DFT results

Calculations on Tb2NiAs2 [P63/mmc] with r2SCAN yield a formation energy from the elements of -1.43 eV per atom. With r2SCAN, we obtain for BaFe2P4 [I4/mmm] a formation energy from the elements of -0.57 eV per atom. With r2SCAN+rVV10, we obtain for Ba12Pt2Bi5 [C2/m] a formation energy from the elements of -0.92 eV per atom. With r2SCAN, we obtain for Y5RuGe2 [Pnma] a formation energy from the elements of -0.73 eV per atom. Calculations on Sc2Ru2Ga [Immm] with r2SCAN yield a formation energy from the elements of -0.54 eV per atom. With r2SCAN, we obtain for Sr2HfIrO6 [Fm-3m] a formation energy from the elements of -2.73 eV per atom. With r2SCAN+U+rVV10, we obtain for FeGe2F6 [C2/c] a formation energy from the elements of -2.20 eV per atom. With r2SCAN+rVV10, we obtain for C14H16N2O6 [P21/c] a formation energy from the elements of -0.38 eV per atom. Calculations on Ag3OsBr2F6 [C2/m] with r2SCAN yield a formation energy from the elements of -1.39 eV per atom. With r2SCAN+rVV10, we obtain for C8H18Cl2N6O4Pt [P-1] a formation energy from the elements of -0.46 eV per atom. Calculations on Mn2Pd5Sn [Pbam] with r2SCAN yield a formation energy from the elements of -0.52 eV per atom. With r2SCAN+rVV10, we obtain for K3CeY3Te8 [R-3m] a formation energy from the elements of -1.58 eV per atom. Calculations on Na2HoIO6 [P21/c] with r2SCAN yield a formation energy from the elements of -1.86 eV per atom. Calculations on barium orthotellurate (Ba3TeO6) [R-3] with r2SCAN yield a formation energy from the elements of -2.48 eV per atom. With r2SCAN+rVV10, we obtain for C14H14MnN10 [P21/c] a formation energy from the elements of 0.06 eV per atom. With r2SCAN+rVV10, we obtain for C15H16N2O2 [P21] a formation energy from the elements of -0.12 eV per atom.